First-principles data

When tetragonal Cs2BiOF5 (I4mm, no. 107) (on the lattice of Cs2VOF5) is calculated with r²SCAN, the lowest optical phonon at the zone centre (negative if imaginary) is 69.52 cm⁻¹, the mean electronic relative permittivity is 2.385, the long-wavelength refractive index (mean over directions) is 1.544 and the birefringence (extraordinary less ordinary index) is 0.034. When monoclinic HgSb2S2Cl2 (C2/m, no. 12) is calculated with PET-OMat-S (machine-learned potential) (remark: doubtful: it relaxed to a cell whose proportions differ from the given one's by over 8%), the lowest optical phonon at the zone centre (negative if imaginary) is 16.33 cm⁻¹.